compound	space group	system	theory	result
apatite-type Ba$_{2}$La$_{3}$Si$_{3}$O$_{12}$F	-	(11$\bar{2}$1) slab, top layer F (out of LaOF), then half a plane of Ba$_{2}$La$_{4}$, O, O, 2 O, O, LaO (out of LaOF) and SiO$_{2}$	DFT (r2SCAN)	position of filled surface states above the valence band edge 0.49 eV; depth of empty surface states below the conduction band minimum 1.06 eV; azimuthally averaged tensile surface stress 0.1 N/m
trigonal SrNi$_{2}$F$_{6}$	P$\bar{3}$1m	(10$\bar{1}$0) slab, top layer half a plane of SrF$_{2}$, then Ni	r2SCAN+U	position of filled surface states above the valence band edge 0.27 eV; depth of empty surface states below the conduction band minimum 0.63 eV; azimuthally averaged tensile surface stress 0.0 N/m
monoclinic MgAu$_{2}$F$_{8}$	C2/m	(110) slab, top layer F, then AuF	r2SCAN+rVV10	position of filled surface states above the valence band edge 0.22 eV; azimuthally averaged tensile surface stress -0.3 N/m
hexagonal Al$_{5}$C$_{3}$N	P6$_{3}$/mmc	(10$\bar{1}$0) slab, top layer Al$_{3}$C$_{2}$, then Al$_{4}$C$_{2}$N$_{2}$	DFT (r2SCAN)	position of filled surface states above the valence band edge 0.63 eV; azimuthally averaged tensile surface stress 0.2 N/m
clinoenstatite (MgSiO$_{3}$)	-	(010) slab, top layer half a plane of O, then MgO	DFT (r2SCAN)	position of filled surface states above the valence band edge 0.55 eV; depth of empty surface states below the conduction band minimum 0.29 eV; azimuthally averaged tensile surface stress 0.9 N/m
CaMg(AsO4)F	C2/c	(110) surface, ending in O over CaAsO	DFT (r2SCAN)	position of filled surface states above the valence band edge 1.05 eV; azimuthally averaged tensile surface stress 1.9 N/m
monoclinic Na$_{2}$NbO$_{2}$(AsO$_{4}$)	C2/c	(001) slab, top layer half a plane of O, then O, NaOAs, Nb, 2 O, O, 2 Na, O, 2 O, Nb, NaOAs, O, 2 O and O	DFT (r2SCAN)	position of filled surface states above the valence band edge 0.51 eV; azimuthally averaged tensile surface stress 0.3 N/m
monoclinic Sr$_{2}$Co(PO$_{4}$)$_{2}$	P2$_{1}$/c	(010) slab, top layer Sr, then O	r2SCAN+U	position of filled surface states above the valence band edge 0.17 eV; azimuthally averaged tensile surface stress 0.4 N/m